{"compound": "Cr6SiS", "space_group": "Pm-3, No. 200", "method": "DFT-PBE", "shear modulus [GPa]": 123, "Young's modulus [GPa]": 316}
{"compound": "ordered K2.75Li0.25MnO4", "space_group": "I-42m, No. 121", "method": "r2SCAN+U", "largest altermagnetic splitting [eV]": 0.04, "mean altermagnetic splitting [eV]": 0.008, "lead of the best altermagnetic order over the best other [meV per magnetic atom]": 0.0}
{"compound": "GdBe2Si2", "space_group": "I4/mmm", "method": "DFT (r2SCAN)", "net moment [μB per atom]": 0.00}
{"compound": "WV4N5", "space_group": "P-6m2, No. 187", "method": "DFT-PBE", "volume [Å³ per atom]": 9.0}
{"compound": "KMnCl3", "space_group": "P6322", "measured": "KMnCl3 (orthorhombic, Pnma): ordered moment 3.78 μB (for Mn, 1.4 K)", "method": "r2SCAN+U", "largest atomic moment [μB]": 4.50, "magnetisation [T]": 0.00, "lead of parallel spins over the best other order [meV per magnetic atom]": -17}
{"compound": "GaAu2Sc", "space_group": "Fm-3m, No. 225", "method": "DFT (r2SCAN)", "shear modulus [GPa]": 12, "Young's modulus [GPa]": 34}
{"compound": "Ga2PtK", "space_group": "R-3m, No. 166", "method": "DFT (r2SCAN)", "volume [Å³ per atom]": 24.4}
{"compound": "Np3Ga8", "space_group": "P6/mmm", "method": "DFT (r2SCAN)", "volume [Å³ per atom]": 22.1}
{"compound": "GdO2H", "space_group": "Pca21, No. 29", "method": "DFT (r2SCAN)", "largest atomic moment [μB]": 6.86, "magnetisation [T]": 0.00, "lead of parallel spins over the best other order [meV per magnetic atom]": -3}
{"compound": "WTe2O7", "space_group": "P2/c, No. 13", "method": "the learned potential PET-MAD, at its own relaxed structure and not DFT's", "volume in a learned potential, at its own relaxed structure [Å³ per atom]": 15.27, "formation energy in a learned potential, at its own relaxed structures [eV per atom]": -1.448, "energy above rivals in a learned potential, at its own relaxed structures [meV per atom]": 89}
{"compound": "Na2Te2O5", "space_group": "C2/c, No. 15", "method": "hybrid DFT (HSE06)", "calculated least direct gap [eV]": 4.02}
{"compound": "Cu2Al4Te7", "space_group": "C2", "method": "r2SCAN+rVV10", "volume [Å³ per atom]": 28.7}
{"compound": "LiBe(CO3)F", "space_group": "Cc", "method": "hybrid DFT (HSE06)", "volume [Å³ per atom]": 11.8}
{"compound": "CdTi3H", "space_group": "Pm-3m, No. 221", "method": "DFT (r2SCAN)", "volume [Å³ per atom]": 14.2}
{"compound": "RhTa3C2", "space_group": "P63/mmc, No. 194", "method": "DFT (r2SCAN)", "density [g/cm³]": 14.28, "energy above competing phases [meV/atom]": 86, "cohesive energy [eV/atom]": 8.04, "states at Fermi level [per eV per atom]": 0.36}
{"compound": "HfAg2Tl2Te4", "space_group": "C222, No. 21", "method": "r2SCAN+rVV10", "energy of formation [eV per atom]": -0.45}